Simulation summary

We ran collision-limit rate theory on ωB97M-V//ωB97X-D3(BJ) on gas-phase ligand exchange between AlH2(CH3) and BH3 to form AlH3 and BH2CH3 (remark: not checked against measurements; no saddle was found, and the real rate may be far lower; the pair may be trapped as a complex) and found that its log10 of an upper limit on the reaction probability per collision at 300 °C in the high-pressure limit is -0.1 and its log10 of an upper limit on the reaction probability per collision at 400 °C in the high-pressure limit is -0.1.